First-principles data

## ordered Cs0.25Na0.75 in P4/mmm
DFT-PBE results
volume: 53.3 A^3/atom

## Ni4YB in P6/mmm
SevenNet-l3i5 (machine-learned potential) results
volume: 12.4 A^3/atom

## Ga2InPAs2 in Cm
DFT (LDA) results
volume: 23.0 A^3/atom

## ordered Sn0.5Ge0.5PbSe2 in P4/mmm
DFT-r2SCAN results
volume: 27.4 A^3/atom

## Ta2HfSrO8 in Cm
SevenNet-0+D3(BJ) (machine-learned potential) results
volume: 13.9 A^3/atom

## ordered Al0.25In0.75 in I4/mmm
DFT-r2SCAN results
volume: 23.8 A^3/atom

## MoHfO5 in Pm
DFT (LDA) results
volume: 13.0 A^3/atom

## zinc blende HfC
PET-MAD-S 1.6 (machine-learned potential) results
volume: 15.9 A^3/atom